Calculated properties

According to GGA-PBEsol, the InNbSi2 (11-20) surface (#160) (5.2 Å thin film) has a DOS near EF (about ±0.2 eV) of 0.500 states/eV per atom.
According to GGA-PBE, the PdAu (11-20) surface (#166) (5.7 Å thin film) (remark: doubtful) has a DOS near EF (about ±0.2 eV) of 1.036 states/eV per atom.
At the LDA level, PtCu5 (P-3m1) shows a DOS near EF (about ±0.2 eV) of 0.329 states/eV per atom.
At the GGA-PBEsol level, the (110) surface of Au (Fm-3m) (7.2 Å film) shows a DOS near EF (about ±0.2 eV) of 0.325 states/eV per atom.